Simulation summary

| Crystal | Symmetry | Case | experimental value | Functional | Remark | Result |
|---|---|---|---|---|---|---|
| Cs2AgSb | #63 | - | - | LDA | doubtful: it includes the strain energy of another functional's geometry | formation energy -0.38 eV per atom |
| BaZnGa2Al | I-4m2 | +2% uniaxial strain along [001] | - | r2SCAN | - | D(E) averaged from about 0.2 eV below to about 0.2 eV above E_F 0.309 states/eV per atom; strain energy per atom 1.691 meV atom⁻¹; σ (uniaxial, tension positive) 1.246 GPa |
| Li3PS4 | #215 | - | - | BLYP | without LO-TO splitting | top zone-centre optical mode 482 cm-1 |
| Ta2W4Mo | #166 | - | - | EAM (force field) | - | frequency of the lowest Γ-point optical mode (negative values denote imaginary frequencies) 113.4 cm-1 |
| SrMg6Al2 | #123 | - | - | HSE06 | - | formation energy -0.09 eV per atom |
| YGaAl2N4 | Cm | - | - | r2SCAN | - | theoretical electronic band gap 2.62 eV |
| BN | Fm-3m | - | BN (phase not stated): band gap = 5.9 eV (298 K) | HSE06 | - | theoretical electronic band gap 2.36 eV |
| AsSeI | #11 | - | - | HSE06+D3(BJ) | - | highest Γ-point phonon frequency of the simulation cell 262.4 cm-1 |